First-principles data

We ran r2SCAN+U on double perovskite MoMgBa2O6 and found that its compression modulus is 134 GPa.

We ran r²SCAN on tetragonal Mn-Fe-Rh-Hg compound Mn2Fe2Rh5Hg3 [P4/mmm] and found that its compression modulus is 141 GPa.

When monoclinic barium aluminum sulfide Ba2Al8S13 [Pm] is calculated with r²SCAN, the compression modulus is 35 GPa.

We ran r2SCAN+U on MnW3O12 [P-1] and found that its compression modulus is 51 GPa.

When rhombohedral lanthanum hafnium nitride LaHfN2 [R-3m] is calculated with r²SCAN, the compression modulus is 185 GPa.

We ran r²SCAN on Nb3Cu2Pb2 [I4/mmm] and found that its compression modulus is 58 GPa.

When rhombohedral Ba4Cu3O9Se [R3m] is calculated with r2SCAN+U, the compression modulus is 96 GPa.

We ran r2SCAN+rVV10 on monoclinic Ga2LiCsTe2Se2 [P2] and found that its compression modulus is 19 GPa.

We ran r²SCAN on tetragonal NbKTeO6 [P4_1] and found that its compression modulus is 104 GPa.

We ran r²SCAN on tetragonal Co-Ni-Zn-Ga compound Co3Ni4ZnGa4 [P4/mmm] and found that its compression modulus is 174 GPa.

When Sn5As6 [P-3m1] is calculated with r²SCAN, the compression modulus is 30 GPa.

We ran r2SCAN+rVV10 on HfGeTe [P4/nmm] and found that its compression modulus is 101 GPa.

We ran r²SCAN on tetragonal barium lanthanum vanadium oxide BaLa2V2O7 [I4/mmm] and found that its compression modulus is 165 GPa.

We ran r²SCAN on trigonal zirconium lead carbide Zr3Pb2C2 [P-3m1] and found that its compression modulus is 89 GPa.

We ran r²SCAN on Zr4Mn3Fe3CoRu [P3m1] and found that its compression modulus is 104 GPa.

When orthorhombic copper zinc vanadium oxide CuZnVO4 [Imma] is calculated with r2SCAN+U, the compression modulus is 173 GPa.